Calculated properties

PBEsol on HSE06 geometries predicts that O-site F next to O-site F in θ-Al₂O₃ (space group C2/m, #12) (charge -1, spin 1/2, on the O site with 3 Al at a mean 1.83 Å and the O site with 3 Al at a mean 1.79 Å, about C1 symmetry, nucleus: Al with 2 O at 1.83 to 1.87 Å, 1 F at 1.98 Å and 1 Al at 2.46 Å, with the most spin) (remark: the isotropic part lacks core polarization) has an a_iso(²⁷Al) of 43.7 MHz and a b(²⁷Al) = (A_∥ − A_iso)/2 of 30.9 MHz.

r2SCAN+rVV10 predicts that a C atom (bonded to H and 2 C, and to Si of the surface; C-C 1.48 Å, C-surface Si 1.91 Å) of adsorbed MgCp2 (with a ligand detached from its metal) on clean β-Si₃N₄(0001) surface (surface concentration Γ = 0.67 nm⁻²) (remark: the surface is metastable, as it has a lower form; partly dissociated, with a bond stretched by over 18%; at best metastable, as a reacted form is lower) has a bond distance R(C–H) of 1.11 Å and a height along the surface normal, measured from the adsorbate-free slab's topmost heavy atom of 1.6 Å.